First-principles data

Q: What does r²SCAN give for an O atom (bonded to 1 In and 2 Ga; 3.03 Å from the defect) at an O vacancy holding two H (charge +2; as one H on metal and a hydroxyl; the missing O was bonded to 2 In and 1 Zn; nearest metals In at 2.0 Å, Zn at 2.5 Å, Zn at 2.8 Å, Zn at 3.7 Å and Ga at 4.0 Å) in low-density a-InGaZnO<sub>4</sub> model with ρ = 4.75 g·cm⁻³ (remark: not checked against measurements; a learned potential made the glass; includes a lasting rearrangement of the glass; without the cell's charged background, about 0.2 eV higher per unit of positive charge; with the core hole its sign may differ)?
A: The initial-state oxygen 1s core-electron binding energy minus its mean value in the film without defects is 0.39 eV and the O 1s binding energy shift in the initial-state approximation, relative to the same atom without the defect is -0.15 eV.

Q: What does r²SCAN give for an O atom (bonded to 3 Ga; to 4 Ga without the defect; 3.66 Å from the defect) at an O vacancy (charge +2; the missing O was bonded to 2 Ga; nearest metals Ga at 2.4 Å, Ga at 2.7 Å, Ga at 3.0 Å, Ga at 3.3 Å and Ga at 3.5 Å) in amorphous Ga<sub>2</sub>O<sub>3</sub> (a-Ga<sub>2</sub>O<sub>3</sub>) (remark: not checked against measurements; a learned potential made the glass; without the cell's charged background, about 0.2 eV higher per unit of positive charge; with the core hole its sign may differ)?
A: The initial-state oxygen 1s core-electron binding energy minus its mean value in the film without defects is 0.03 eV and the O 1s binding energy shift in the initial-state approximation, relative to the same atom without the defect is -0.17 eV.

Q: What does r²SCAN give for an O atom (bonded to 1 In, 1 Ga and 1 Zn; 3.88 Å from the defect) at interstitial H (charge -1; as H on metal; nearest metals Zn at 1.7 Å, In at 1.9 Å, Zn at 3.2 Å, Ga at 3.3 Å and Ga at 3.3 Å) in amorphous oxide with a metal composition of In:Ga:Zn = 1:1:2 (remark: not checked against measurements; a learned potential made the glass; usually not the lowest form at this charge; without the cell's charged background, about 0.2 eV higher per unit of positive charge; with the core hole its sign may differ)?
A: The initial-state oxygen 1s core-electron binding energy minus its mean value in the film without defects is -0.06 eV and the O 1s binding energy shift in the initial-state approximation, relative to the same atom without the defect is 0.01 eV.

Q: What does r²SCAN give for an O atom (bonded to 3 In and 1 Zn; 3.35 Å from the defect) at an O vacancy (charge 0; the missing O was bonded to 2 In and 2 Ga; nearest metals Ga at 1.5 Å, Ga at 1.7 Å, In at 2.3 Å, In at 2.4 Å and Ga at 3.4 Å) in amorphous oxide with a metal composition of In:Ga:Zn = 4:1:1 (remark: not checked against measurements; a learned potential made the glass; the structure isn't a minimum in HSE06; with the core hole its sign may differ)?
A: The initial-state oxygen 1s core-electron binding energy minus its mean value in the film without defects is 0.75 eV and the O 1s binding energy shift in the initial-state approximation, relative to the same atom without the defect is 0.08 eV.